[transition-state theory on rev-vdW-DF2//r2SCAN+rVV10] Co (0001), bare, WCl5 adsorbed, lateral cell area: 0.84 nm² (remark: this method missed its lab check on desorption; its electronic state is in doubt): Arrhenius activation energy of molecular desorption (250 °C) = 3.67 eV, log10 of the rate constant of molecular desorption in s⁻¹ (150 °C) = -25.7, log10 of the rate constant of molecular desorption in s⁻¹ (250 °C) = -17.3, log10 of the rate constant of molecular desorption in s⁻¹ (350 °C) = -11.7, log10 of the rate constant of molecular desorption in s⁻¹ (450 °C) = -7.6
[transition-state theory on rev-vdW-DF2//r2SCAN+rVV10] amorphous HfO2 surface with an OH density of 6.7 nm⁻², (tert-butyl)(dimethylamino)dimethylsilane adsorbed, lateral cell area: 1.19 nm² (remark: not checked against measurements; one patch of a glass that a learned potential made): Arrhenius activation energy of molecular desorption (250 °C) = 0.86 eV, log10 of the rate constant of molecular desorption in s⁻¹ (150 °C) = 9.0, log10 of the rate constant of molecular desorption in s⁻¹ (250 °C) = 11.0, log10 of the rate constant of molecular desorption in s⁻¹ (350 °C) = 12.3
[transition-state theory on r2SCAN+rVV10] Mo (110), bare, TaCl5 adsorbed on a full inhibitor layer of butanethiol (bound by BuSH → C4H9S* + ½ H2; 5.9 per nm²), lateral cell area: 1.54 nm² (remark: not checked against measurements; with estimated vibrations): Arrhenius activation energy of molecular desorption (400 °C) = 0.65 eV, log10 of the prefactor of molecular desorption in s⁻¹ (400 °C) = 16.7, log10 of the rate constant of molecular desorption in s⁻¹ (250 °C) = 10.4, log10 of the rate constant of molecular desorption in s⁻¹ (400 °C) = 11.8, log10 of the rate constant of molecular desorption in s⁻¹ (550 °C) = 12.7
[transition-state theory on rev-vdW-DF2//r2SCAN+rVV10] W (110), bare, MoO2Cl2 adsorbed on a full inhibitor layer of butanethiol (bound by BuSH → C4H9* + S* + ½ H2; 2.7 per nm²), less one molecule per cell,, lateral cell area: 1.48 nm² (remark: not checked against measurements; with estimated vibrations): Arrhenius activation energy of molecular desorption (400 °C) = 3.45 eV, log10 of the rate constant of molecular desorption in s⁻¹ (250 °C) = -15.3, log10 of the rate constant of molecular desorption in s⁻¹ (400 °C) = -7.8, log10 of the rate constant of molecular desorption in s⁻¹ (550 °C) = -3.2
[transition-state theory on rev-vdW-DF2//r2SCAN+rVV10] amorphous Si3N4 with 4.3 NH2 and 4.3 NH per 100 Å² of surface, HfCl4 adsorbed on a full inhibitor layer of butanoic acid (bound by nPrCOOH + NH2* → C4H7O2* + NH3; 4.3 per nm²), lateral cell area: 1.16 nm² (remark: not checked against measurements; one patch of a glass that a learned potential made; the slab has a lower form; with estimated vibrations): Arrhenius activation energy of molecular desorption (250 °C) = 0.88 eV, log10 of the rate constant of molecular desorption in s⁻¹ (150 °C) = 8.3, log10 of the rate constant of molecular desorption in s⁻¹ (250 °C) = 10.3, log10 of the rate constant of molecular desorption in s⁻¹ (350 °C) = 11.7
[transition-state theory on rev-vdW-DF2//r2SCAN+rVV10] amorphous Al2O3 surface with an OH density of 7.2 nm⁻², MoCl5 adsorbed on a full inhibitor layer of benzotriazole (bound by benzotriazole + OH* → C6H4N3* + H2O; 3.6 per nm²), lateral cell area: 1.11 nm² (remark: not checked against measurements; one patch of a glass that a learned potential made; the slab has a lower form; with estimated vibrations): Arrhenius activation energy of molecular desorption (400 °C) = 0.49 eV, log10 of the rate constant of molecular desorption in s⁻¹ (250 °C) = 11.8, log10 of the rate constant of molecular desorption in s⁻¹ (400 °C) = 12.9
[transition-state theory on r2SCAN+rVV10] Ru (0001), bare, MoCl5 adsorbed on a full inhibitor layer of butanethiol (bound by BuSH → C4H9S* + ½ H2; 5.7 per nm²), lateral cell area: 1.57 nm² (remark: not checked against measurements; each molecule is taken to wait as the bound ion; the adsorbed precursor is ionized, so this holds only at about one per cell; with estimated vibrations): Arrhenius activation energy of molecular desorption (400 °C) = 1.47 eV, log10 of the prefactor of molecular desorption in s⁻¹ (400 °C) = 16.8, log10 of the rate constant of molecular desorption in s⁻¹ (250 °C) = 2.7, log10 of the rate constant of molecular desorption in s⁻¹ (400 °C) = 5.8, log10 of the rate constant of molecular desorption in s⁻¹ (550 °C) = 7.8
[transition-state theory on HSE06-D3(BJ)//r2SCAN+rVV10] native oxide of tungsten, modeled as amorphous WO3 with 4.1 OH per nm², dicarbonyl(cyclopentadienyl)(ethyl)ruthenium adsorbed, lateral cell area: 1.46 nm² (remark: not checked against measurements; one patch of a glass that a learned potential made): Arrhenius activation energy of molecular desorption (250 °C) = 0.84 eV, log10 of the rate constant of molecular desorption in s⁻¹ (150 °C) = 8.2, log10 of the rate constant of molecular desorption in s⁻¹ (250 °C) = 10.1, log10 of the rate constant of molecular desorption in s⁻¹ (350 °C) = 11.4, log10 of the rate constant of molecular desorption in s⁻¹ (450 °C) = 12.3
[transition-state theory on r2SCAN+rVV10] bare TiN(100) slab, 1-hexyne adsorbed, lateral cell area: 1.16 nm² (remark: not checked against measurements): Arrhenius activation energy of molecular desorption (250 °C) = 1.14 eV, log10 of the prefactor of molecular desorption in s⁻¹ (250 °C) = 19.0, log10 of the rate constant of molecular desorption in s⁻¹ (150 °C) = 5.3, log10 of the rate constant of molecular desorption in s⁻¹ (250 °C) = 7.9, log10 of the rate constant of molecular desorption in s⁻¹ (350 °C) = 9.7, log10 of the rate constant of molecular desorption in s⁻¹ (450 °C) = 10.9
[transition-state theory on ωB97M-V//r2SCAN+rVV10] methylated amorphous SiO2 with 2.8 Si-CH3/nm² and 1.4 OH/nm² (model of SiOCH), (dimethylamino)dimethyl(octyl)silane adsorbed, lateral cell area: 2.90 nm² (remark: not checked against measurements; one patch of a glass that a learned potential made; the slab may have a lower form): Arrhenius activation energy of molecular desorption (250 °C) = 1.07 eV, log10 of the rate constant of molecular desorption in s⁻¹ (150 °C) = 8.2, log10 of the rate constant of molecular desorption in s⁻¹ (250 °C) = 10.7, log10 of the rate constant of molecular desorption in s⁻¹ (350 °C) = 12.3
[transition-state theory on r2SCAN+rVV10] amorphous Ta2O5 with 4.7 OH per nm², tetrakis(dimethylamido)hafnium adsorbed on a full inhibitor layer of acetylacetone (enol) (bound by Hacac + OH* → C5H7O2* + H2O; 3.1 per nm²), 1.27 nm² cell (remark: not checked against measurements; one patch of a glass that a learned potential made; the slab has a lower form; with estimated vibrations): Arrhenius activation energy of molecular desorption (250 °C) = 0.74 eV, log10 of the prefactor of molecular desorption in s⁻¹ (250 °C) = 19.1, log10 of the rate constant of molecular desorption in s⁻¹ (150 °C) = 10.3, log10 of the rate constant of molecular desorption in s⁻¹ (250 °C) = 12.0
[transition-state theory on r2SCAN+rVV10] clean C54-TiSi2(001) surface, MoCl5 adsorbed on a full inhibitor layer of butanal (bound by butanal → C4H7O* + H*; 3.8 per nm²), lateral cell area: 1.57 nm² (remark: not checked against measurements; the inhibitors move aside, over an unknown barrier; the slab has a lower form; with estimated vibrations): Arrhenius activation energy of molecular desorption (400 °C) = 2.63 eV, log10 of the prefactor of molecular desorption in s⁻¹ (400 °C) = 19.4, log10 of the rate constant of molecular desorption in s⁻¹ (250 °C) = -6.0, log10 of the rate constant of molecular desorption in s⁻¹ (400 °C) = -0.4, log10 of the rate constant of molecular desorption in s⁻¹ (550 °C) = 3.2
[transition-state theory on rev-vdW-DF2//r2SCAN+rVV10] clean NiSi(010) (Pnma setting, b the shortest axis), MoCl5 adsorbed on a full inhibitor layer of aniline (bound by aniline → C6H6N* + H*; 2.7 per nm²), less one molecule per cell,, lateral cell area: 1.13 nm² (remark: not checked against measurements; the slab has a lower form; with estimated vibrations): Arrhenius activation energy of molecular desorption (400 °C) = 2.64 eV, log10 of the rate constant of molecular desorption in s⁻¹ (250 °C) = -8.0, log10 of the rate constant of molecular desorption in s⁻¹ (400 °C) = -2.3, log10 of the rate constant of molecular desorption in s⁻¹ (550 °C) = 1.3
[transition-state theory on rev-vdW-DF2//r2SCAN+rVV10] Cu (111), bare, bis(ethylcyclopentadienyl)ruthenium adsorbed on a full inhibitor layer of ethanethiol (bound by EtSH → C2H5S* + ½ H2; 6.1 per nm²), less one molecule per cell,, lateral cell area: 1.48 nm² (remark: not checked against measurements; with estimated vibrations): Arrhenius activation energy of molecular desorption (250 °C) = 0.57 eV, log10 of the rate constant of molecular desorption in s⁻¹ (150 °C) = 11.5, log10 of the rate constant of molecular desorption in s⁻¹ (250 °C) = 12.8
[transition-state theory on r2SCAN+rVV10] amorphous InGaZnO4 surface with an OH density of 6.9 nm⁻², HfCl4 adsorbed, lateral cell area: 1.16 nm² (remark: not checked against measurements; includes a rearrangement of the surface; one patch of a glass that a learned potential made; the adsorbed molecule has a nearly broken bond; the slab has a lower form): Arrhenius activation energy of molecular desorption (250 °C) = 3.24 eV, log10 of the prefactor of molecular desorption in s⁻¹ (250 °C) = 18.7, log10 of the rate constant of molecular desorption in s⁻¹ (150 °C) = -19.9, log10 of the rate constant of molecular desorption in s⁻¹ (250 °C) = -12.5, log10 of the rate constant of molecular desorption in s⁻¹ (350 °C) = -7.5, log10 of the rate constant of molecular desorption in s⁻¹ (450 °C) = -3.9
[transition-state theory on r2SCAN+rVV10] amorphous TiO2 surface with an OH density of 4.1 nm⁻², HfCl4 adsorbed on a full inhibitor layer of acetylacetone (enol) (bound by Hacac + OH* → C5H7O2* + H2O; 2.0 per nm²), lateral cell area: 1.46 nm² (remark: not checked against measurements; one patch of a glass that a learned potential made; with estimated vibrations): Arrhenius activation energy of molecular desorption (250 °C) = 1.89 eV, log10 of the prefactor of molecular desorption in s⁻¹ (250 °C) = 18.4, log10 of the rate constant of molecular desorption in s⁻¹ (150 °C) = -4.1, log10 of the rate constant of molecular desorption in s⁻¹ (250 °C) = 0.2, log10 of the rate constant of molecular desorption in s⁻¹ (350 °C) = 3.1
[transition-state theory on optB88-vdW//r2SCAN+rVV10] Ta (110), bare, butanethiol adsorbed, lateral cell area: 1.23 nm² (remark: not checked against measurements): Arrhenius activation energy of molecular desorption (250 °C) = 1.69 eV, log10 of the rate constant of molecular desorption in s⁻¹ (150 °C) = -2.1, log10 of the rate constant of molecular desorption in s⁻¹ (250 °C) = 1.7, log10 of the rate constant of molecular desorption in s⁻¹ (350 °C) = 4.3, log10 of the rate constant of molecular desorption in s⁻¹ (450 °C) = 6.2
[transition-state theory on HSE06-D3(BJ)//r2SCAN+rVV10] amorphous MoO3 with 4.1 OH per nm² (a model of molybdenum's native oxide), HfCl4 adsorbed on a full inhibitor layer of 3-hexyne (bound by hexyne + H* → C6H11*; 2.7 per nm²), less one molecule per cell,, 1.46 nm² cell (remark: not checked against measurements; one patch of a glass that a learned potential made; with estimated vibrations): Arrhenius activation energy of molecular desorption (250 °C) = 1.06 eV, log10 of the rate constant of molecular desorption in s⁻¹ (150 °C) = 5.1, log10 of the rate constant of molecular desorption in s⁻¹ (250 °C) = 7.6, log10 of the rate constant of molecular desorption in s⁻¹ (350 °C) = 9.2
[transition-state theory on optB88-vdW//r2SCAN+rVV10] hydroxylated monoclinic ZrO2(-111), with 4.5 bridging OH per nm², butylphosphonic acid adsorbed, 1.33 nm² cell (remark: not checked against measurements; includes a rearrangement of the surface): Arrhenius activation energy of molecular desorption (250 °C) = 2.42 eV, log10 of the rate constant of molecular desorption in s⁻¹ (150 °C) = -8.4, log10 of the rate constant of molecular desorption in s⁻¹ (250 °C) = -2.9, log10 of the rate constant of molecular desorption in s⁻¹ (350 °C) = 0.9, log10 of the rate constant of molecular desorption in s⁻¹ (450 °C) = 3.5